First-principles data

transition-state theory on r²SCAN+rVV10 gives the reaction MoO2Cl2 → MoOCl2* + O* at a full inhibitor layer of butanal (bound by butanal → C4H7O* + ½ H2; 5.9 per nm²) on bare Mo(110) (1.54 nm² cell, gas at 10 Pa) (remark: not checked against measurements; from a constrained structure, not a true saddle; the adsorbed precursor is ionized, so this holds only at about one per cell; the rate leaves out the wait in a deeper state, so may be far too fast; the top may be a constrained point on the way into the layer; with estimated vibrations) a common logarithm of the net per-site reaction rate in s⁻¹ at 250 °C, competition from other reactions ignored of -6.5, a common logarithm of the net per-site reaction rate in s⁻¹ at 400 °C, competition from other reactions ignored of -5.3 and a common logarithm of the net per-site reaction rate in s⁻¹ at 550 °C, competition from other reactions ignored of -4.4.
r²SCAN with spin–orbit coupling predicts that h-HfRuP (remark: not checked against measurements; the lattice has imaginary phonons at 295 K in one or more functionals) has a Sharvin conductance per unit area through the (0001) plane of 0.697 ×10¹⁵ S/m², a Sharvin conductance per unit area through the (10-10) plane of 0.266 ×10¹⁵ S/m², a Sharvin conductance per unit area through the (11-20) plane of 0.267 ×10¹⁵ S/m², a Sharvin conductance per unit area through the (10-11) plane of 0.611 ×10¹⁵ S/m² and an orientation-averaged ballistic conductance per unit area of 0.455 ×10¹⁵ S/m².
PBE0-D3(BJ)/SMD//B3LYP-D4 gives the solution-phase reaction HF + SiH(OH)₂(SiH₃) → SiHF(OH)₂ + SiH₄ (solvent: water) (un-ionized molecules at 1 M in pure water, without explicit solvation) (remark: checked against only a few measurements; the continuum hydrates HF too weakly) a reaction free energy at 25 °C of -146.7 kJ mol⁻¹.
r²SCAN+rVV10 predicts that t-ZrO₂:Y (P42/nmc) with 6.25% Y on the cation sublattice and 1.56% charge-compensating V_O on the O sublattice (lattice-matched to the polar phase's (001) plane under -3% biaxial strain, own minimum-energy orientation, cation disorder from a single Zr₃₀Y₂O₆₃ SQS) has a crystal volume per cation-sublattice site of 32.97 Å^3 and a (σ_xx + σ_yy)/2 with z along the plane normal, tensile positive of -8.7 GPa.
HSE06 on r²SCAN geometries (VASP) gives Ge solute atom at an Ga lattice site, coherent TB on (111), in gallium phosphide in F-43m (twinned by rotation, not reflection, net charge +1) (remark: not checked against measurements; uncertain by about 0.005 eV from the potential step across the fault) a dopant segregation energy at the site closest to the fault plane, taken from the side of the polar fault with the lower dopant energy, negative values meaning segregation is favored of 0.006 eV and a dopant segregation energy at the most favorable site near the fault, taken from the side of the polar fault with the lower dopant energy, negative values meaning segregation is favored of -0.005 eV.
r²SCAN+rVV10 predicts that Mo6 adsorbed on CH₃-terminated α-cristobalite SiO₂(101) (4.9 Si-CH₃/nm²) (best structure from the search, no reaction with the substrate) (remark: this method missed its lab check; rests on an intact structure that is metastable against reacting with the surface) has an energy gain per atom on clustering of isolated adatoms (positive if clustering is favorable) of 2.55 eV, a detachment energy of one atom to an isolated adatom of 3.87 eV, a formation energy per metal atom (reference: bulk metal) of 3.19 eV, a cluster binding energy per atom with respect to atoms in vacuum (> 0 if bound) of 2.80 eV, an energy cost of dividing into two surface-bound clusters with 4 and 2 atoms of 4.84 eV and an energy cost of dividing into two surface-bound clusters with 3 and 3 atoms of 6.52 eV.
ωB97M-V//ωB97X-D3(BJ) gives the gas-phase dissociative ionization e⁻ + WOF4(NHMe2) → WF4(NHMe2)⁺ + O + 2 e⁻ (remark: not checked against measurements) a thermodynamic threshold (T = 0 K) of 14.23 eV.
rev-vdW-DF2 on r²SCAN+rVV10 geometries gives one He atom in hydrogenated amorphous SiCN with 21 atomic percent hydrogen (simulated as Si₄₆N₃₂C₂₆H₂₈) (migration bottleneck in a single cell, within a ring of 6 Si, 4 C and 2 N, nearest atom of the unperturbed glass 1.35 Å from the center, He–H the shortest contact at 1.80 Å) (remark: not checked against measurements; the glass is a bond-switching model) a gas permeation barrier, taken as the maximum insertion energy along the easiest path through the glass with respect to the free gas of 1.31 eV and a diffusion activation energy E_D (maximum along the most favourable pathway through the glass, measured from the most stable site) of 1.37 eV.
r²SCAN+rVV10 predicts that a surface Si atom (bonded to H and 3 Si; 0.5 Å below the adsorbate-free surface's top heavy atom) beside intact adsorbed SiH3(NiPr2) on bare Si(100), with buckled dimers (p(2×2)) (coverage 0.85 per nm²) (remark: at best metastable, as a reacted form is lower) has a d_Si-H of 1.67 Å, a Si-Si bond length (min) of 2.36 Å and a longest Si–Si bond length of 2.40 Å.
vdW-DF2 predicts that MoF6 adsorbed on Ru(0001), with a quarter layer of O in hcp hollows (2×2) (coverage 0.99 per nm², intact) (remark: not checked against measurements; partly dissociated, with a bond stretched by over 18%) has an energy of adsorption, negative when adsorption is favorable of -0.46 eV.
LAK on r²SCAN geometries gives an H atom (neighbours In at 1.91 Å (which has 5 O), In at 2.14 Å (5 O), In at 2.41 Å (5 O); nearest O at 2.61 and 2.79 Å) at an O vacancy holding two H (charge 0; as two H on metals; the missing O was bonded to 3 In and 1 Zn; nearest metals In at 2.0 Å, In at 2.2 Å, In at 2.3 Å, Zn at 3.1 Å and Ga at 3.6 Å) in amorphous In-Ga-Zn oxide (In:Ga:Zn = 2:1:1) (remark: such values missed their lab check, which had only other elements; a learned potential made the glass) a ²H NMR quadrupolar coupling parameter C_Q of 0.027 MHz and an electric field gradient asymmetry parameter of 0.77.
r²SCAN+rVV10 predicts that ZnEt2 adsorbed on Ge(100)-(2×1), with one Cl on each dimer atom (coverage 0.78 per nm², reacted: split into ZnC2H5Cl (with Cl from the surface, unbound) and C2H5 (on Ge), 1 Zn-C bond opened) (remark: not checked against measurements; other products may be lower) has a reactive adsorption energy from the gas (negative if exothermic) of -1.69 eV.